Calculated properties

* alpha-quartz silica (P3221), C_O-P_Si associate, charge 0, spin 1/2, about C1 symmetry, nucleus: O with 2 Si at 1.60 to 1.63 Å, 2.85 Å from the atom with the most spin: PBEsol on HSE06 geometries isotropic ¹⁷O hyperfine coupling a -0.42 MHz, axial ¹⁷O hyperfine coupling b (A∥ = a + 2b) -1.88 MHz, quadrupole coupling eQVzz/h of ¹⁷O -4.95 MHz, net spin on the atom (in its Voronoi cell) 0.011 electrons
* InGaZnO4 (P2/m), Hf on In's site next to a vacancy of Ga, Ga and Zn ordered in rows, charge -1, spin 1/2, on the In site with 6 O at a mean 2.19 Å, about C1 symmetry, nucleus: O with 2 Ga at 1.89 to 1.91 Å and 1 Zn at 2.00 Å, 2.59 Å from the atom with the most spin: PBEsol on HSE06 geometries isotropic ¹⁷O hyperfine coupling a -3.09 MHz, axial ¹⁷O hyperfine coupling b (A∥ = a + 2b) -9.71 MHz, quadrupole coupling eQVzz/h of ¹⁷O 4.44 MHz, net spin on the atom (in its Voronoi cell) 0.057 electrons
* alpha-Al2O3 (R-3c), interstitial H next to interstitial O, charge 0, spin 1/2, about C1 symmetry, nucleus: O with 4 Al at 1.83 to 2.04 Å, 3.81 Å from the atom with the most spin: DD-PBE0 on HSE06 geometries (remark: this charge is never the stable one) isotropic ¹⁷O hyperfine coupling a -12.2 MHz, axial ¹⁷O hyperfine coupling b (A∥ = a + 2b) -3.88 MHz, quadrupole coupling eQVzz/h of ¹⁷O 2.61 MHz, net spin on the atom (in its Voronoi cell) 0.020 electrons
* monoclinic HfO2 (P21/c), Fe on Hf's site, charge +1, spin 5/2, about C1 symmetry, nucleus: O with 1 Fe at 1.87 Å and 2 Hf at 2.09 to 2.10 Å, 1.87 Å from the atom with the most spin: HSE06 isotropic ¹⁷O hyperfine coupling a -3.05 MHz, axial ¹⁷O hyperfine coupling b (A∥ = a + 2b) 4.02 MHz, quadrupole coupling eQVzz/h of ¹⁷O -5.86 MHz, field-gradient asymmetry η 0.16, net spin on the atom (in its Voronoi cell) -0.024 electrons, net s spin on the atom (in its PAW sphere) 0.001 electrons
* wurtzite zinc oxide, N_O-v_O associate, charge 0, spin 1/2, about Cs symmetry, nucleus: O with 4 Zn at 1.97 to 1.99 Å, 3.78 Å from the atom with the most spin: DD-PBE0 on HSE06 geometries (remark: this charge is never the stable one) isotropic ¹⁷O hyperfine coupling a -20.4 MHz, axial ¹⁷O hyperfine coupling b (A∥ = a + 2b) -4.21 MHz, quadrupole coupling eQVzz/h of ¹⁷O -0.62 MHz, net spin on the atom (in its Voronoi cell) 0.027 electrons
* monoclinic gallium oxide, C_O, charge +3, spin 1/2, on the O site with 3 Ga at a mean 1.91 Å, about C1 symmetry, nucleus: O with 1 C at 1.40 Å and 2 Ga at 1.95 to 2.04 Å, 1.4 Å from the atom with the most spin: PBEsol on HSE06 geometries (remark: this charge is never the stable one) isotropic ¹⁷O hyperfine coupling a -21.6 MHz, axial ¹⁷O hyperfine coupling b (A∥ = a + 2b) -16.0 MHz, quadrupole coupling eQVzz/h of ¹⁷O 8.05 MHz, net spin on the atom (in its Voronoi cell) 0.094 electrons
* HfSiO4 (I41/amd), P on Si's site, charge 0, spin 1/2, about C2 symmetry, nucleus: O with 1 P at 1.60 Å and 2 Hf at 2.22 to 2.30 Å, 1.6 Å from the atom with the most spin, mean of 2 alike: r²SCAN on HSE06 geometries (remark: this charge is never the stable one; in a test radical the isotropic part was over 25% off the all-electron value) isotropic ¹⁷O hyperfine coupling a -20.3 MHz, axial ¹⁷O hyperfine coupling b (A∥ = a + 2b) -3.96 MHz
* monoclinic ZrO2 (P21/c), interstitial O next to interstitial O, charge +1, spin 1/2, about C1 symmetry, nucleus: O with 1 O at 1.45 Å and 3 Zr at 2.19 to 2.30 Å, part of the defect, 4.73 Å from the atom with the most spin: HSE06 isotropic ¹⁷O hyperfine coupling a 0.07 MHz, axial ¹⁷O hyperfine coupling b (A∥ = a + 2b) -0.07 MHz, quadrupole coupling eQVzz/h of ¹⁷O -17.8 MHz, field-gradient asymmetry η 0.17, net spin on the atom (in its Voronoi cell) 0.000 electrons
* rutile titanium dioxide (P42/mnm), v_Ti, charge 0, spin 1, about C1 symmetry, nucleus: O with 3 Ti at 1.93 to 2.05 Å, 2.65 Å from the atom with the most spin: DD-PBE0 on HSE06 geometries (remark: the state is in doubt) isotropic ¹⁷O hyperfine coupling a -2.38 MHz, axial ¹⁷O hyperfine coupling b (A∥ = a + 2b) -2.16 MHz, quadrupole coupling eQVzz/h of ¹⁷O 1.53 MHz, net spin on the atom (in its Voronoi cell) 0.022 electrons
* cubic indium oxide, Mn_In, charge +1, spin 3/2, on the In site with 6 O at a mean 2.18 Å, about S6 symmetry, nucleus: O with 4 In at 2.11 to 2.23 Å, 4.02 Å from the atom with the most spin, mean of 6 alike: r²SCAN on HSE06 geometries (remark: in a test radical the isotropic part was over 25% off the all-electron value) isotropic ¹⁷O hyperfine coupling a -0.43 MHz, axial ¹⁷O hyperfine coupling b (A∥ = a + 2b) -0.23 MHz
* rutile GeO2 (P42/mnm), Al on Ge's site, charge 0, spin 1/2, about Cs symmetry, nucleus: O with 3 Ge at 1.87 to 1.93 Å, 2.65 Å from the atom with the most spin, mean of 2 alike: r²SCAN on HSE06 geometries (remark: in a test radical the isotropic part was over 25% off the all-electron value) isotropic ¹⁷O hyperfine coupling a -2.48 MHz, axial ¹⁷O hyperfine coupling b (A∥ = a + 2b) -4.84 MHz